Computed values

Within optB88-vdW//r2SCAN+rVV10, the reaction [C6H6N]* + GaMe3 → Me* + [C6H6N]GaMe2 (GaMe3 = trimethylgallium) at a full inhibitor layer of aniline (bound by aniline + OH* → C6H6N* + H2O; 4.2 per nm²) on amorphous HfO2 film surface with an areal OH density of 6.7/nm² (surface cell area 1.19 nm²) (remark: not checked against measurements; one patch of a glass that a learned potential made) is found to have a reaction energy (from the separated reactants to the adsorbed products) of 0.97 eV and a reaction energy (from the separated reactants to the separated products) of 0.81 eV.

The reaction Cl* + Hf(NEtMe)4 → NEtMe* + HfCl(NEtMe)3 (Hf(NEtMe)4 = tetrakis(ethylmethylamido)hafnium) on α-cristobalite SiO2(101) slab terminated with chlorine at 4.9 atoms/nm² (surface cell area 1.63 nm²) was studied in HSE06-D3(BJ)//r2SCAN+rVV10 (remark: not checked against measurements; the gaseous product is hardly bound there), where its reaction energy (from the separated reactants to the adsorbed products) equals -0.46 eV.